Q: What does HSE06 give for a Si dangling bond (backed by two Si and one Ge) with As in place of the Si near the interface of SiO2 on Si0.5Ge0.5(001) strained to Si (0.8 Å into the Si0.5Ge0.5 from interface 2) (remark: one site in one model; not checked against measurements)?
A: The passivation reaction energy (negative if exothermic) exchanging atoms with grey As and Si (Fermi level at mid-gap of Si0.5Ge0.5) is -1.38 eV.